Calculated properties

Crystal; Space group; Theory; Volume [Å³/atom]
CsPmCr2O8; P-3m1; r²SCAN; 20.5